{"compound": "Ba2YPaO6", "space_group": "Fm-3m", "method": "TASK", "calculated difference between the minimum direct gap and the fundamental gap with the TASK functional [eV]": 0.00}
{"compound": "LiVF3", "space_group": "R3c", "system": "transition: Curie", "method": "PBE force theorem, Monte Carlo", "Curie temperature T_C from force-theorem exchange parameters [K]": 12}
{"compound": "triclinic Cu3Fe5S9", "space_group": "P1, triclinic", "method": "DFT (r2SCAN)", "ρ [g/cm3]": 3.92, "energy of cohesion [eV atom⁻¹]": 4.13}
{"compound": "rhombohedral K2Ni3S2", "space_group": "R-3m, rhombohedral", "method": "DFT (r2SCAN)", "E_f [eV atom⁻¹]": -0.59}
{"compound": "Be3P2", "space_group": "I41/acd", "method": "r²SCAN+rVV10", "calculated E_g (direct) [eV]": 1.16}
{"compound": "rhombohedral Na3GdBr6", "space_group": "R-3, rhombohedral", "method": "r²SCAN+rVV10", "theoretical Na capacity of the first oxidation plateau [mAh/g]": 114, "gravimetric sodium storage capacity in the initial reduction step [mAh/g]": 19}
{"compound": "Bi2O2S", "space_group": "P-3m1", "method": "r²SCAN+rVV10", "E_f [eV atom⁻¹]": -1.06}
{"compound": "hexagonal KPdSe", "space_group": "P63/mmc, hexagonal", "method": "DFT (r2SCAN)", "V/N [Å³/atom]": 25.8}
{"compound": "Sr2Eu2Sb2O", "space_group": "I4/mmm", "method": "r²SCAN+rVV10", "ρ [g/cm3]": 6.02, "E_compound − E_competing phases [meV/atom]": -22, "energy of cohesion [eV atom⁻¹]": 4.31, "DOS(E_F) [per eV per atom]": 0.07}
{"compound": "tetragonal CsMn2PO", "space_group": "I4mm, tetragonal", "method": "r²SCAN+rVV10", "E_f [eV atom⁻¹]": -1.10}
{"compound": "cubic Ca3PBr3", "space_group": "Pm-3m, cubic", "method": "hybrid DFT (HSE06)", "calculated E_g (direct) [eV]": 2.53}
{"compound": "orthorhombic LaPtGa4", "space_group": "Cmcm, orthorhombic", "system": "non-spin-polarized", "method": "DFT (r2SCAN)", "shear modulus of elasticity [GPa]": 46.6, "E-modulus [GPa]": 119}
{"compound": "tetragonal FePt2Ag", "space_group": "P4/mmm, tetragonal", "method": "DFT (r2SCAN)", "maximum on-site magnetic moment [μ_B]": 3.58, "saturation magnetic polarisation J_s [T]": 0.00, "absolute DOS spin polarization at E_F [%]": 0.0, "FM stabilisation energy against the most favourable competing order [meV per magnetic atom]": -97}
{"compound": "Sr2MnGeO6", "space_group": "Fm-3m", "method": "r²SCAN+U", "ρ [g/cm3]": 6.01}
{"compound": "rhombohedral LiFe4GaO8", "space_group": "R3m, rhombohedral", "method": "DFT (r2SCAN)", "ρ [g/cm3]": 4.98, "energy of cohesion [eV atom⁻¹]": 5.08}
{"compound": "K2ReBr6", "space_group": "I4/m", "method": "r²SCAN+rVV10", "maximum on-site magnetic moment [μ_B]": 1.97, "saturation magnetic polarisation J_s [T]": 0.00, "FM stabilisation energy against the most favourable competing order [meV per magnetic atom]": -14}
{"compound": "Bi2O2(NO3)(OH)", "space_group": "Cm", "method": "optB86b-vdW", "magnetic moment [μB per atom]": 0.00}
{"compound": "rhombohedral Li4Ni2Pt3Ge", "space_group": "R-3m, rhombohedral", "method": "DFT (r2SCAN)", "shear modulus of elasticity [GPa]": 61, "E-modulus [GPa]": 157}
{"compound": "tetragonal Bi4Ti3O12", "space_group": "I4/mmm, tetragonal", "experimental value": "Bi4Ti3O12 (phase not stated): band gap 2.9 eV", "method": "DFT (r2SCAN)", "calculated VBM–CBM gap [eV]": 1.98}
{"compound": "tetragonal CuBe2AlSe4", "space_group": "I-4, tetragonal", "method": "r²SCANh", "E_compound − E_competing phases [meV/atom]": 17}
{"compound": "triclinic NbPdP8", "space_group": "P-1, triclinic", "method": "DFT (r2SCAN)", "shear modulus of elasticity [GPa]": 34, "E-modulus [GPa]": 86}
{"compound": "cubic antiperovskite Ca3SbN", "method": "diffusion Monte Carlo on cohesion (with LDA's fixed nodes)", "E_coh (DMC) [eV atom⁻¹]": 3.83}
{"compound": "rhombohedral Li3Be2B", "space_group": "R-3m, rhombohedral", "system": "non-spin-polarized", "method": "DFT (r2SCAN)", "shear modulus of elasticity [GPa]": 22, "E-modulus [GPa]": 54}
{"compound": "triclinic MgFe2F7", "space_group": "P-1, triclinic", "method": "r²SCAN+U", "maximum on-site magnetic moment [μ_B]": 4.06, "saturation magnetic polarisation J_s [T]": 0.40, "FM stabilisation energy against the most favourable competing order [meV per magnetic atom]": -44}